HSE06 run on BaGaSi [P-6m2] finished: calculated band gap = 0.0 eV